Simulation summary

compound; space group; system; functional; theoretical excitation energy of the lowest bright exciton (using the G0W0 quasiparticle gap) [eV]
NaNO; #12; gap: G0W0; the Bethe-Salpeter equation (on r2SCAN's bands, from G0W0's gap); 4.27
Li2MgNb4O8; R-3m; gap: G0W0; the Bethe-Salpeter equation (on r2SCAN's bands, from G0W0's gap); 2.35
Li3TlF6; #159; gap: G0W0; the Bethe-Salpeter equation (on r2SCAN's bands, from G0W0's gap); 5.56
Ti3GeO8; #115; gap: G0W0; the Bethe-Salpeter equation (on r2SCAN's bands, from G0W0's gap); 4.17
MoO3; Amm2; gap: G0W0; the Bethe-Salpeter equation (on r2SCAN's bands, from G0W0's gap); 3.53
Ba2HfTiO6; #123; gap: G0W0; the Bethe-Salpeter equation (on r2SCAN's bands, from G0W0's gap); 3.49
NH4Na2Tl3Be2InAlF14; #1; gap: G0W0; the Bethe-Salpeter equation (on r2SCAN's bands, from G0W0's gap); 5.80
Ge(TeO3)2; #14; -; the Bethe-Salpeter equation (on r2SCAN's bands, from G0W0's gap); 5.31
Ca3Ge2Cl12; #12; gap: G0W0; the Bethe-Salpeter equation (on r2SCAN's bands, from G0W0's gap); 4.85
TaSb3O8; P-1; gap: G0W0; the Bethe-Salpeter equation (on r2SCAN's bands, from G0W0's gap); 4.21
BaTeF6; R-3; gap: G0W0; the Bethe-Salpeter equation (on r2SCAN's bands, from G0W0's gap); 5.24
SrTe3O8; #84; gap: G0W0; the Bethe-Salpeter equation (on r2SCAN's bands, from G0W0's gap); 4.16
HfTiSn2O6; R3m; gap: G0W0; the Bethe-Salpeter equation (on r2SCAN's bands, from G0W0's gap); 3.31
TlBa2F7; #14; -; the Bethe-Salpeter equation (on r2SCAN's bands, from G0W0's gap); 5.79
Na4SnP6O18; P1; gap: G0W0; the Bethe-Salpeter equation (on r2SCAN's bands, from G0W0's gap); 6.01
CaO2; C2/c; gap: G0W0; the Bethe-Salpeter equation (on r2SCAN's bands, from G0W0's gap); 6.16
SiB2C4SOClF27; P1; gap: G0W0; the Bethe-Salpeter equation (on r2SCAN's bands, from G0W0's gap); 5.33
(C2H6)(CH4)(HCl)2(PBrF2); #1; -; the Bethe-Salpeter equation (on r2SCAN's bands, from G0W0's gap); 5.79
KHgCl3; Pnma; gap: G0W0; the Bethe-Salpeter equation (on r2SCAN's bands, from G0W0's gap); 4.16
RbCdCl3; Pnma; gap: G0W0; the Bethe-Salpeter equation (on r2SCAN's bands, from G0W0's gap); 5.72
CsScP2Se6; #149; gap: G0W0; the Bethe-Salpeter equation (on r2SCAN's bands, from G0W0's gap); 3.26
GaAl(H2S)BrCl5·H2O; #1; gap: G0W0; the Bethe-Salpeter equation (on r2SCAN's bands, from G0W0's gap); 5.42
Ca2InO(OH)3; #160; gap: G0W0; the Bethe-Salpeter equation (on r2SCAN's bands, from G0W0's gap); 2.37